Computed values

Compound	Symmetry	System	Functional	Remark	Result
K4Pb2P2BrCl	Immm	-	PW91	doubtful: the k-mesh, or the interpolation on it, may be too coarse	volume per atom 36 Å³ per atom
PbBr2	Cmce	free-standing 2D crystal, 2 layers	r2SCAN+rVV10	-	conduction band minimum below the vacuum level 4.1 eV